Relaxed structures from a DFT study of the In vacancy at the P core of the 30° Shockley partial in InP (F-43m)

They can include metastable forms and reference structures, such as a clean host or a free molecule. Learned potentials proposed many of the starting structures, and made any amorphous part.

The defect in the dipole's cell (In287P288, net moment 1 μB), relaxed in r2SCAN:
575
Lattice="22.3452 -20.4671 0.9988 21.172 20.4671 -0.9253 0 0 16.707" pbc="T T T"
P 13.009 9.796 -0.408
P 27.508 9.778 -0.253
In 15.435 10.626 -0.279
In 29.902 10.648 -0.338
P 15.472 13.197 -0.261
P 17.878 6.373 -0.226
P 25.131 6.373 -0.188
In 20.29 7.216 -0.188
In 27.53 7.229 -0.245
P 20.282 9.776 -0.208
In 22.694 10.628 -0.201
P 22.71 13.185 -0.166
In 17.899 14.039 -0.18
In 25.119 14.043 -0.197
P 22.792 2.964 -0.097
In 17.911 3.81 -0.144
In 25.188 3.82 -0.121
P 17.976 16.602 -0.093
P 25.162 16.596 -0.119
In 20.408 17.469 -0.067
In 22.909 0.411 0.044
P 20.508 -0.432 0.066
In 15.667 0.412 0.127
P 18.277 -3.826 0.229
In 20.679 -2.982 0.189
In 27.986 -2.993 0.254
P 13.283 -0.431 0.315
P 30.526 -7.232 0.398
P 32.971 -3.751 0.388
In 13.508 -2.967 0.353
In 11.174 -6.56 0.491
In 32.946 -6.346 0.491
P 11.22 -4.064 0.502
P 8.736 -7.287 0.62
In 6.393 -2.999 0.74
In 35.418 -2.97 0.829
P 6.476 -0.443 0.892
In 4.136 0.462 1.007
P 42.958 -0.437 1.084
In 40.567 0.43 1.14
P 35.65 -0.415 1.234
P 4.431 3.003 1.235
In 6.902 3.804 1.297
P 6.938 6.375 1.417
P 10.346 -0.506 1.543
In 35.962 3.921 1.502
P 11.84 2.674 1.613
P 35.977 6.456 1.55
In 9.381 7.195 1.616
P 33.547 3.152 1.719
In 31.136 7.296 1.707
P 31.131 9.831 1.732
In 11.796 10.657 1.664
In 14.125 3.759 1.822
P 14.227 6.352 1.754
P 28.755 6.394 1.836
In 16.636 7.204 1.849
P 16.65 9.776 1.818
In 26.313 10.645 1.843
In 28.792 3.844 1.903
P 21.514 6.373 1.907
In 23.92 7.227 1.9
P 23.907 9.783 1.884
In 19.067 10.623 1.877
P 19.098 13.188 1.91
P 26.329 13.199 1.874
In 21.516 14.043 1.93
P 19.157 2.97 1.96
P 26.41 2.968 1.971
In 21.561 3.815 1.979
P 21.585 16.603 2.017
In 24.005 17.469 1.993
P 31.307 -0.452 2.079
P 24.162 -0.444 2.129
In 26.552 0.417 2.099
In 33.545 0.674 2.14
In 21.956 -16.618 2.238
P 16.887 -0.423 2.228
In 19.281 0.419 2.153
P 19.538 -17.481 2.281
P 22.012 -14.06 2.33
In 24.436 -13.214 2.337
In 21.987 -6.389 2.348
P 21.918 -3.836 2.279
In 17.057 -2.969 2.318
In 24.326 -2.996 2.285
In 17.216 -13.175 2.39
P 24.448 -10.652 2.374
P 17.203 -10.629 2.426
In 19.613 -9.782 2.377
In 26.872 -9.815 2.42
P 19.577 -7.231 2.368
P 26.856 -7.249 2.394
P 29.234 -3.838 2.374
In 31.658 -2.99 2.427
In 14.741 -6.372 2.46
In 29.277 -6.406 2.469
P 14.675 -3.836 2.454
In 10.039 -2.935 2.456
P 31.727 -10.685 2.563
In 12.374 -9.806 2.567
P 12.354 -7.27 2.613
P 34.165 -7.224 2.604
In 7.562 -6.393 2.718
In 8.072 0.398 2.744
In 36.602 -6.417 2.818
P 7.634 -3.846 2.769
P 36.666 -3.846 2.901
In 39.118 -3.017 3.001
P 2.994 -0.438 3.092
In 0.607 0.436 3.144
P 39.369 -0.461 3.216
In 37.007 0.416 3.295
P 8.178 2.916 3.36
P 37.118 2.98 3.552
In 10.686 3.65 3.614
P 10.596 6.273 3.71
In 34.778 7.285 3.658
In 32.338 4.005 3.814
P 32.347 6.52 3.799
In 12.994 7.195 3.817
P 13.007 9.782 3.77
In 29.923 10.667 3.832
P 15.47 2.942 3.933
P 17.87 6.358 3.946
In 27.54 7.246 3.927
P 27.523 9.796 3.921
In 15.429 10.624 3.895
P 15.461 13.197 3.918
P 30.011 2.985 3.984
In 17.879 3.787 4.021
P 25.143 6.379 3.986
In 20.282 7.211 3.987
P 20.284 9.775 3.966
In 22.696 10.634 3.973
P 22.726 13.195 4.007
In 17.889 14.034 4
In 25.139 14.063 3.973
P 22.8 2.968 4.073
In 25.193 3.825 4.052
P 17.956 16.598 4.095
P 25.223 16.622 4.051
In 20.385 17.461 4.112
P 27.726 -0.457 4.223
P 13.055 -0.448 4.207
P 20.561 -0.435 4.22
In 15.463 0.374 4.246
In 22.951 0.417 4.209
In 30.087 0.424 4.162
P 23.145 -17.474 4.324
In 25.578 -16.62 4.33
In 18.351 -16.611 4.381
P 25.638 -14.06 4.429
In 20.811 -13.2 4.424
P 23.204 -7.241 4.444
P 18.301 -3.834 4.394
P 25.558 -3.847 4.392
In 20.696 -2.985 4.36
In 27.973 -3.005 4.436
P 18.397 -14.055 4.466
In 28.073 -13.227 4.493
P 28.093 -10.656 4.519
P 20.814 -10.643 4.464
In 16.003 -9.785 4.526
In 23.231 -9.799 4.458
P 15.969 -7.244 4.525
In 18.367 -6.38 4.46
In 25.622 -6.406 4.47
P 13.602 -10.651 4.62
In 30.521 -9.812 4.632
P 30.527 -7.23 4.576
P 32.983 -3.754 4.565
In 13.484 -2.89 4.55
In 32.95 -6.35 4.668
In 11.113 -6.323 4.665
P 11.067 -3.757 4.675
P 8.739 -7.257 4.795
In 6.478 -2.972 4.885
P 6.805 -0.419 4.941
In 35.445 -3.006 4.991
In 4.355 0.424 5.112
P 42.891 -0.444 5.273
In 40.511 0.434 5.346
In 33.546 0.666 5.326
P 35.787 -0.464 5.385
P 4.471 2.98 5.399
In 6.929 3.791 5.438
P 6.945 6.363 5.575
In 35.975 3.918 5.654
P 35.981 6.453 5.732
In 9.386 7.175 5.76
In 11.796 10.653 5.838
P 11.842 2.845 5.891
P 33.568 3.129 5.858
P 14.224 6.348 5.935
In 31.132 7.305 5.908
P 31.129 9.839 5.913
In 14.249 3.768 6.005
P 28.751 6.399 6.012
In 16.642 7.202 6.019
P 16.649 9.772 5.991
In 26.305 10.629 6.017
P 19.164 2.972 6.12
P 26.407 2.969 6.148
In 21.568 3.816 6.147
In 28.787 3.849 6.057
P 21.515 6.373 6.079
In 23.921 7.222 6.071
P 23.9 9.777 6.059
In 19.068 10.62 6.05
P 19.101 13.184 6.082
P 26.305 13.179 6.056
In 21.519 14.044 6.098
In 24.009 17.482 6.142
P 31.431 -0.407 6.229
P 21.591 16.604 6.18
P 16.928 -0.43 6.271
P 24.149 -0.444 6.323
In 19.315 0.419 6.277
In 26.535 0.419 6.305
In 21.945 -16.612 6.417
P 19.526 -17.477 6.461
P 22.007 -14.055 6.507
In 24.428 -13.202 6.513
P 24.446 -10.643 6.55
In 21.986 -6.389 6.529
P 21.916 -3.835 6.462
P 29.249 -3.823 6.548
In 17.085 -2.97 6.475
In 24.324 -2.996 6.466
In 12.204 0.322 6.473
In 17.218 -13.175 6.568
P 17.203 -10.629 6.612
In 19.613 -9.783 6.558
In 26.872 -9.807 6.597
P 19.576 -7.232 6.551
P 26.861 -7.241 6.57
In 14.757 -6.409 6.62
In 29.284 -6.395 6.645
P 14.714 -3.874 6.569
In 31.672 -2.954 6.593
P 31.731 -10.701 6.732
In 12.373 -9.809 6.698
P 12.356 -7.272 6.691
P 34.163 -7.228 6.784
In 7.535 -6.437 6.9
In 9.948 -3.085 6.898
In 36.598 -6.414 7.002
P 7.542 -3.897 6.989
P 36.651 -3.841 7.1
In 39.099 -3.002 7.186
P 3.028 -0.423 7.165
In 7.722 0.421 7.204
In 0.634 0.435 7.258
P 39.29 -0.44 7.422
In 36.912 0.476 7.531
P 8.104 2.95 7.571
P 9.98 -0.621 7.738
P 37.103 3.017 7.739
In 34.766 7.298 7.833
In 10.587 3.71 7.9
P 10.578 6.304 7.893
P 13.006 9.78 7.946
In 32.346 3.912 7.97
P 32.359 6.455 7.968
In 12.995 7.196 7.999
In 29.906 10.652 8.012
P 15.544 2.967 8.134
P 17.886 6.384 8.124
In 27.532 7.231 8.107
P 20.283 9.78 8.144
P 27.511 9.781 8.099
In 15.432 10.62 8.07
P 15.469 13.192 8.091
P 29.993 3.005 8.154
In 17.946 3.825 8.197
In 25.19 3.822 8.23
P 25.134 6.375 8.164
In 20.299 7.222 8.163
In 22.694 10.628 8.151
P 22.704 13.185 8.186
In 17.897 14.036 8.17
In 25.112 14.04 8.151
P 25.14 16.593 8.231
In 30.172 0.469 8.288
P 22.794 2.967 8.25
P 17.973 16.6 8.258
In 20.405 17.469 8.282
P 20.52 -0.429 8.405
P 27.793 -0.438 8.387
In 15.854 0.429 8.401
In 22.918 0.413 8.393
P 23.153 -17.476 8.488
In 25.586 -16.621 8.483
In 20.69 -2.979 8.54
P 13.521 -0.481 8.528
In 18.349 -16.606 8.565
P 18.397 -14.052 8.647
P 25.64 -14.061 8.592
In 20.811 -13.198 8.604
P 20.818 -10.642 8.642
In 23.234 -9.795 8.637
P 23.21 -7.237 8.622
In 18.358 -6.379 8.639
In 25.627 -6.398 8.646
P 18.29 -3.828 8.577
P 25.568 -3.838 8.568
In 27.983 -2.99 8.607
In 28.076 -13.236 8.655
P 28.093 -10.664 8.69
In 15.989 -9.786 8.71
P 15.955 -7.239 8.716
P 30.526 -7.237 8.75
P 32.971 -3.753 8.742
In 13.56 -3.026 8.671
P 13.576 -10.624 8.794
In 30.521 -9.821 8.799
In 11.183 -6.556 8.833
In 32.946 -6.349 8.844
P 11.233 -4.049 8.842
P 8.741 -7.281 8.97
In 6.364 -3.003 9.081
In 35.418 -2.971 9.183
P 6.411 -0.443 9.207
In 4.081 0.464 9.333
P 42.957 -0.437 9.43
In 40.565 0.428 9.49
P 35.651 -0.417 9.589
P 4.418 3.001 9.588
In 6.88 3.822 9.645
P 6.925 6.384 9.766
In 35.963 3.921 9.855
P 35.977 6.456 9.904
P 9.986 -0.642 9.984
In 9.369 7.19 9.953
In 11.796 10.653 10.016
P 11.886 2.923 10.065
P 33.547 3.152 10.073
P 14.239 6.377 10.113
In 31.137 7.296 10.06
P 31.132 9.832 10.083
In 14.296 3.811 10.19
P 28.755 6.394 10.189
In 16.659 7.219 10.201
P 16.651 9.785 10.172
P 23.902 9.78 10.237
In 19.07 10.627 10.23
In 26.308 10.633 10.196
P 26.309 13.185 10.227
P 19.172 2.975 10.313
P 26.409 2.969 10.324
In 21.577 3.82 10.331
In 28.792 3.844 10.257
P 21.517 6.376 10.261
In 23.923 7.225 10.254
P 19.095 13.19 10.264
In 21.513 14.044 10.282
In 23.992 17.471 10.345
P 31.306 -0.451 10.432
P 21.575 16.603 10.37
P 24.156 -0.441 10.489
In 12.248 0.416 10.518
In 19.337 0.425 10.509
In 26.548 0.418 10.455
In 33.546 0.674 10.494
P 19.537 -17.482 10.632
In 21.955 -16.617 10.588
P 21.919 -3.832 10.636
In 24.328 -2.993 10.641
P 16.944 -0.423 10.567
P 22.011 -14.06 10.682
In 17.216 -13.175 10.748
In 24.433 -13.212 10.686
P 24.446 -10.651 10.725
In 19.614 -9.782 10.734
P 19.578 -7.23 10.725
P 26.855 -7.247 10.745
In 21.989 -6.387 10.705
P 29.232 -3.836 10.725
In 17.096 -2.973 10.672
P 17.204 -10.629 10.787
In 26.869 -9.813 10.768
In 14.753 -6.392 10.816
In 29.276 -6.404 10.817
P 14.706 -3.843 10.795
In 9.975 -3.102 10.824
In 31.657 -2.989 10.779
P 31.726 -10.692 10.91
In 12.377 -9.81 10.916
P 12.36 -7.271 10.959
P 34.165 -7.228 10.957
In 7.54 -6.431 11.069
P 7.566 -3.885 11.124
In 7.841 0.425 11.145
In 36.602 -6.419 11.171
P 36.667 -3.848 11.254
In 39.12 -3.018 11.354
P 2.98 -0.437 11.442
In 0.595 0.435 11.496
P 39.374 -0.462 11.571
In 37.01 0.416 11.649
P 8.139 2.929 11.722
P 37.119 2.98 11.905
In 34.779 7.285 12.011
In 10.601 3.722 12.103
P 10.58 6.314 12.068
P 13.006 9.782 12.125
In 32.338 4.006 12.167
P 32.347 6.521 12.152
In 12.999 7.199 12.188
In 29.925 10.66 12.187
P 15.514 2.97 12.326
P 30.011 2.986 12.338
P 17.879 6.373 12.305
P 25.143 6.378 12.341
In 20.293 7.218 12.343
In 27.541 7.244 12.282
P 20.284 9.78 12.32
P 27.523 9.793 12.275
In 15.43 10.626 12.253
In 22.696 10.634 12.328
P 15.461 13.198 12.273
In 25.131 14.056 12.329
P 22.8 2.968 12.431
In 17.932 3.811 12.386
In 25.195 3.824 12.408
P 22.719 13.194 12.361
In 17.89 14.035 12.356
P 25.201 16.616 12.406
In 30.087 0.425 12.515
P 17.956 16.598 12.45
In 20.385 17.462 12.47
P 27.725 -0.456 12.578
P 20.553 -0.431 12.605
In 15.645 0.424 12.618
In 22.949 0.417 12.576
P 23.137 -17.475 12.676
In 18.352 -16.612 12.735
In 25.567 -16.616 12.683
P 25.559 -3.847 12.747
In 20.704 -2.982 12.722
P 18.398 -14.056 12.821
P 25.631 -14.057 12.78
In 20.813 -13.201 12.778
In 28.061 -13.218 12.847
P 20.816 -10.644 12.818
In 23.233 -9.799 12.813
P 23.206 -7.241 12.799
In 18.37 -6.381 12.819
In 25.624 -6.407 12.824
P 18.306 -3.83 12.762
In 27.974 -3.005 12.79
P 13.211 -0.414 12.76
P 28.089 -10.65 12.868
In 16.002 -9.779 12.887
P 15.968 -7.233 12.895
P 30.526 -7.224 12.923
P 32.984 -3.753 12.917
In 13.474 -2.962 12.861
P 13.603 -10.649 12.973
In 30.516 -9.803 12.975
In 11.121 -6.356 13.022
In 32.95 -6.348 13.019
P 11.065 -3.779 13.032
P 8.738 -7.261 13.147
In 6.451 -2.993 13.257
In 35.447 -3.005 13.344
P 6.747 -0.435 13.343
In 4.31 0.427 13.481
P 42.899 -0.444 13.637
P 35.789 -0.464 13.739
In 40.517 0.433 13.704
In 33.548 0.667 13.678
P 4.454 2.983 13.753
In 6.904 3.809 13.82
P 6.934 6.38 13.928
In 35.976 3.919 14.008
P 35.981 6.455 14.086
In 9.364 7.218 14.121
P 33.569 3.13 14.211
In 11.797 10.662 14.193
P 11.81 2.915 14.283
P 14.221 6.352 14.299
In 31.133 7.304 14.263
P 16.649 9.774 14.347
P 31.13 9.839 14.27
In 14.248 3.773 14.395
In 28.787 3.849 14.412
P 21.514 6.37 14.437
P 28.752 6.399 14.367
In 16.642 7.204 14.382
In 23.919 7.22 14.427
P 23.898 9.774 14.413
In 19.069 10.621 14.407
In 26.303 10.625 14.371
P 19.102 13.185 14.438
P 26.301 13.174 14.409
P 19.164 2.972 14.494
P 26.407 2.968 14.504
In 21.57 3.813 14.509
In 21.52 14.044 14.457
P 21.592 16.604 14.538
In 24.011 17.481 14.51
P 31.433 -0.407 14.581
P 16.885 -0.424 14.715
P 24.149 -0.445 14.685
In 19.291 0.42 14.666
In 26.535 0.418 14.661
P 19.526 -17.479 14.815
In 21.944 -16.614 14.773
P 21.918 -3.836 14.822
In 17.075 -2.971 14.835
In 24.326 -2.997 14.823
P 22.008 -14.057 14.862
In 17.219 -13.175 14.922
In 24.429 -13.203 14.871
P 24.448 -10.643 14.904
In 19.615 -9.783 14.913
P 19.578 -7.232 14.909
P 26.863 -7.241 14.923
In 21.988 -6.39 14.885
P 14.684 -3.826 14.938
P 29.251 -3.823 14.9
In 31.674 -2.953 14.946
P 17.204 -10.628 14.968
In 26.874 -9.807 14.953
In 14.746 -6.377 14.982
In 29.285 -6.395 14.997
In 12.051 0.43 14.953
P 31.724 -10.67 15.079
In 12.376 -9.812 15.054
P 12.357 -7.275 15.055
P 34.164 -7.221 15.136
In 7.532 -6.449 15.257
P 7.54 -3.912 15.341
In 9.949 -3.113 15.265
In 36.599 -6.41 15.358
P 36.652 -3.838 15.454
In 39.101 -3.001 15.542
P 3.041 -0.426 15.553
In 0.644 0.434 15.628
In 7.715 0.463 15.576
P 39.291 -0.44 15.778
In 36.914 0.477 15.884
P 8.132 2.982 15.914
P 9.934 -0.657 16.06
P 37.104 3.018 16.093
P 10.566 6.369 16.23
In 34.767 7.3 16.187
In 32.347 3.913 16.323
P 32.36 6.455 16.322
In 10.627 3.79 16.378
In 12.992 7.214 16.369
P 15.508 2.961 16.513
P 29.994 3.004 16.508
In 30.175 0.468 16.641
P 27.798 -0.44 16.74
P 23.152 -17.476 16.844
In 25.584 -16.622 16.847
In 18.35 -16.607 16.919
P 25.642 -14.061 16.949
P 25.572 -3.841 16.923
P 18.398 -14.053 16.999
In 20.813 -13.199 16.958
In 28.079 -13.236 17.023
P 28.094 -10.663 17.047
P 20.82 -10.644 16.996
In 23.236 -9.798 16.992
P 23.213 -7.24 16.976
In 18.353 -6.376 16.993
In 25.63 -6.401 17.001
In 15.985 -9.776 17.06
P 15.947 -7.228 17.067
P 13.575 -10.623 17.152
In 30.52 -9.814 17.161
